Zr2CrPd3 (P-3m1); PBE; highest magnetic moment on any atom: 3.25 μ_B; μ0M: 0.38 T; Fermi-level spin polarization magnitude: 16 %; FM stabilisation energy against the most favourable competing order: 19 meV per magnetic atom
rhombohedral CoTcO₃ (R3c, no. 161); r2SCAN+U; highest magnetic moment on any atom: 2.54 μ_B; μ0M: 0.00 T; FM stabilisation energy against the most favourable competing order: -143 meV per magnetic atom
cubic InCrSe₂ (Fd-3m, no. 227); r2SCAN; highest magnetic moment on any atom: 3.40 μ_B; μ0M: 0.00 T; Fermi-level spin polarization magnitude: 0.0 %; FM stabilisation energy against the most favourable competing order: -28 meV per magnetic atom
monoclinic CuCoF₆ (C2/m, no. 12); r2SCAN+U; highest magnetic moment on any atom: 3.06 μ_B; μ0M: 0.24 T; FM stabilisation energy against the most favourable competing order: -200 meV per magnetic atom
orthorhombic GdPS (Pnma, no. 62); PBE; highest magnetic moment on any atom: 6.90 μ_B; μ0M: 0.00 T; Fermi-level spin polarization magnitude: 0.0 %; FM stabilisation energy against the most favourable competing order: -6 meV per magnetic atom
Li4Fe5MoO10 (P-1); r2SCAN+U (remark: the magnetic order is undecided); highest magnetic moment on any atom: 3.96 μ_B; μ0M: 1.22 T; FM stabilisation energy against the most favourable competing order: -35 meV per magnetic atom
MnRh2Si2 (Pnma); r2SCAN; highest magnetic moment on any atom: 3.39 μ_B; μ0M: 0.00 T; Fermi-level spin polarization magnitude: 0.0 %; FM stabilisation energy against the most favourable competing order: -24 meV per magnetic atom
tetragonal YNi₂B₃ (I4/mmm, no. 139); r2SCAN (remark: the magnetic order is undecided); highest magnetic moment on any atom: 0.14 μ_B; μ0M: 0.00 T; Fermi-level spin polarization magnitude: 0.0 %; FM stabilisation energy against the most favourable competing order: 0.0 meV per magnetic atom
MnVO₃-II; r2SCAN (remark: the magnetic order is undecided); highest magnetic moment on any atom: 4.01 μ_B; μ0M: 1.43 T; Fermi-level spin polarization magnitude: 100 %; FM stabilisation energy against the most favourable competing order: 3 meV per magnetic atom
trigonal Co₉H (P-3m1, no. 164); r2SCAN; highest magnetic moment on any atom: 1.94 μ_B; μ0M: 1.88 T; Fermi-level spin polarization magnitude: 64 %; FM stabilisation energy against the most favourable competing order: 125 meV per magnetic atom
rhombohedral GdPd₂Cd₆ (R-3, no. 148); PBE; highest magnetic moment on any atom: 6.96 μ_B; μ0M: 0.44 T; Fermi-level spin polarization magnitude: 7 %; FM stabilisation energy against the most favourable competing order: 5 meV per magnetic atom
cubic LiMnFeGe (F-43m, no. 216); PBE; highest magnetic moment on any atom: 2.65 μ_B; μ0M: 0.00 T; Fermi-level spin polarization magnitude: 0.0 %; FM stabilisation energy against the most favourable competing order: -9.2 meV per magnetic atom
orthorhombic Mn₂CoGe₂ (Pmma, no. 51); r2SCAN; highest magnetic moment on any atom: 3.57 μ_B; μ0M: 1.25 T; Fermi-level spin polarization magnitude: 13 %; FM stabilisation energy against the most favourable competing order: 40.3 meV per magnetic atom
Ba2BiCoO6 (P42/mnm); r2SCAN+U; highest magnetic moment on any atom: 2.91 μ_B; μ0M: 0.00 T; FM stabilisation energy against the most favourable competing order: -125 meV per magnetic atom
monoclinic Li₂Fe₂OSe₃ (Pc, no. 7); r2SCAN; highest magnetic moment on any atom: 3.30 μ_B; μ0M: 0.00 T; FM stabilisation energy against the most favourable competing order: -429 meV per magnetic atom
tetragonal BaOs₂O₆ (I4₁22, no. 98); r2SCAN; highest magnetic moment on any atom: 1.11 μ_B; μ0M: 0.00 T; FM stabilisation energy against the most favourable competing order: -201.2 meV per magnetic atom
ScHfFe4 (P63mc); r2SCAN; highest magnetic moment on any atom: 2.54 μ_B; μ0M: 0.95 T; Fermi-level spin polarization magnitude: 28 %; FM stabilisation energy against the most favourable competing order: 95 meV per magnetic atom
orthorhombic Fe₃CoB₂ (Cmcm, no. 63); r2SCAN; highest magnetic moment on any atom: 2.54 μ_B; μ0M: 1.77 T; Fermi-level spin polarization magnitude: 33 %; FM stabilisation energy against the most favourable competing order: 127.1 meV per magnetic atom
rhombohedral LiMn₂GaO₆ (R3, no. 146); r2SCAN+U; highest magnetic moment on any atom: 2.62 μ_B; μ0M: 0.75 T; FM stabilisation energy against the most favourable competing order: 2 meV per magnetic atom
Zr2FeCoSb2 (P-4m2); PBE; highest magnetic moment on any atom: 1.13 μ_B; μ0M: 0.10 T; Fermi-level spin polarization magnitude: 96 %; FM stabilisation energy against the most favourable competing order: 12 meV per magnetic atom
orthorhombic LiNiF₄ (Cmm2, no. 35); r2SCAN+U; highest magnetic moment on any atom: 1.69 μ_B; μ0M: 0.00 T; FM stabilisation energy against the most favourable competing order: -22 meV per magnetic atom
cubic LiEuH₃ (Pm-3m, no. 221); r2SCAN; highest magnetic moment on any atom: 6.76 μ_B; μ0M: 1.58 T; Fermi-level spin polarization magnitude: 100 %; FM stabilisation energy against the most favourable competing order: 26.1 meV per magnetic atom
hexagonal GdIr₆B₃ (P-6, no. 174); r2SCAN; highest magnetic moment on any atom: 7.06 μ_B; μ0M: 0.61 T; Fermi-level spin polarization magnitude: 10 %; FM stabilisation energy against the most favourable competing order: 2 meV per magnetic atom
rhombohedral Ac₂NiCoO₆ (R-3, no. 148); PBE+U; highest magnetic moment on any atom: 1.64 μ_B; μ0M: 0.28 T; FM stabilisation energy against the most favourable competing order: 35 meV per magnetic atom